NbVS₅ (Pmn2₁, no. 31); PBE+U (remark: doubtful); orientationally averaged effective hole mass (harmonic average) 0.890 m_e
fcc gold; DFT-PBE; C44 26.23 GPa [experiment: C44 = 42 GPa (fcc)]
MnCo₃PbSn₃ (R3, no. 146); DFT-PBEsol; magnetic moment per atom 0.33 μ_B/atom
ZrTiO₄ (zirconium titanate) (I4̄m2, no. 119), -1% equibiaxial strain in (001); DFT (LDA) (remark: doubtful); lowest optical phonon frequency at Γ (imaginary shown as negative) 33.60 cm⁻¹
Ba₂MnCdO₄ (P4/mmm, no. 123), +2.4% equibiaxial strain in (001); optB86b-vdW+U; magnetic moment per atom 0.00 μ_B/atom
Nb₃GeO₈ (P4/mmm, no. 123); DFT (r2SCAN); C44 26.52 GPa; Poisson's ratio (Voigt–Reuss–Hill average) 0.317
hcp Pd (P63/mmc); GFN1-xTB (tight binding) (remark: without LO-TO splitting); highest optical phonon frequency at Γ 183 cm⁻¹
Zr₂CN (P3̄m1, no. 164); DFT-PBEsol; atomic volume 12.3 A^3/atom
Hg₅STe₄ (I4/mmm, no. 139); DFT-PBE; density 9.204 g/cc; mean nearest-neighbour distance 2.894 Å; cell parameter a 4.278 Å; cell length c 30.47 Å; average distance from the Hg site to its 6 nearest neighbors 3.034 Å
famatinite Cu₃SbS₄ (I4̄2m, no. 121), -0.75% equibiaxial strain in (001); DFT (LDA); calculated energy gap 0.00 eV [experiment: unstrained Cu3SbS4 (famatinite, I-42m): band gap = 0.74 eV (298 K)]
EuPdCdCu (F4̄3m, no. 216); DFT-PBEsol; atomic volume 19.1 A^3/atom
NbMo₅IrPt (Pmm2, no. 25); PET-OMat-S (machine-learned potential); bulk modulus K 244 GPa